Simulation summary

| formula | space group | functional | remark | Pugh ratio (K/G) | longitudinal wave speed c$_L$ [km s⁻¹] | transverse acoustic velocity [km s⁻¹] | average elastic wave velocity v$_m$ [km s⁻¹] | Debye temperature θ$_D$ [K] | glass limit of κ$_{lat}$ [W/m·K] |
|---|---|---|---|---|---|---|---|---|---|
| tetragonal Zr$_4$InGe$_7$ | I$\bar{4}$m2 | DFT-r2SCAN | metallic, and in good metals electrons carry most of the heat | 1.53 | 5.42 | 3.20 | 3.55 | 398 | 0.93 |
| cubic RuPd$_7$ | Fm$\bar{3}$m | DFT-r2SCAN | metallic, and in good metals electrons carry most of the heat | 3.50 | 4.66 | 2.12 | 2.39 | 289 | 0.82 |
| orthorhombic barium zinc fluoride (BaZnF$_4$) | Cmc2$_1$ | DFT-r2SCAN | - | 2.26 | 4.35 | 2.29 | 2.56 | 311 | 0.82 |
| orthorhombic zinc indate (ZnIn$_2$O$_4$) | Pnma | DFT-r2SCAN | - | 2.77 | 5.12 | 2.53 | 2.84 | 361 | 1.0 |
| hexagonal SrLaGa$_4$ | P6/mmm | DFT-r2SCAN | metallic, and in good metals electrons carry most of the heat | 1.26 | 4.61 | 2.86 | 3.16 | 322 | 0.68 |
| tetragonal CuAgZn | P4/nmm | DFT-r2SCAN | metallic, and in good metals electrons carry most of the heat | 3.49 | 4.23 | 1.93 | 2.17 | 268 | 0.77 |
| hexagonal ScCuSn | P6$_3$mc | DFT-r2SCAN | metallic, and in good metals electrons carry most of the heat | 1.49 | 5.16 | 3.07 | 3.39 | 378 | 0.88 |
| tetragonal La$_2$MgGeN | P4/mmm | DFT-r2SCAN | metallic, and in good metals electrons carry most of the heat | 1.61 | 5.00 | 2.92 | 3.23 | 342 | 0.76 |
| hexagonal LiMg(NH$_3$)$_2$(BH$_4$)$_3$ | P6$_3$/m | DFT-r2SCAN | - | 1.92 | 5.81 | 3.22 | 3.59 | 529 | 1.7 |
| tetragonal KAlPo$_2$ | I4/mcm | r²SCAN+rVV10 | - | 1.54 | 2.62 | 1.54 | 1.71 | 157 | 0.30 |
| Cs2GeSe3 | C2/m | r²SCAN+rVV10 | - | 2.32 | 2.38 | 1.24 | 1.39 | 124 | 0.24 |
| cubic MnPd$_6$Cu | Fm$\bar{3}$m | DFT-r2SCAN | metallic, and in good metals electrons carry most of the heat | 3.37 | 4.67 | 2.16 | 2.43 | 296 | 0.84 |
| orthorhombic Ba$_2$Ni$_2$Ag | Immm | DFT-r2SCAN | metallic, and in good metals electrons carry most of the heat | 2.15 | 2.59 | 1.39 | 1.55 | 158 | 0.35 |
| V2RhIr | Amm2 | DFT-r2SCAN | metallic, and in good metals electrons carry most of the heat | 2.18 | 5.77 | 3.08 | 3.44 | 430 | 1.2 |
| PdAg4Au5 | P4/mmm | DFT-r2SCAN | metallic, and in good metals electrons carry most of the heat | 4.98 | 3.39 | 1.35 | 1.53 | 177 | 0.51 |
| tetragonal Y$_5$Sc$_4$Ir$_4$ | I4/m | DFT-r2SCAN | metallic, and in good metals electrons carry most of the heat | 5.19 | 3.75 | 1.47 | 1.67 | 175 | 0.46 |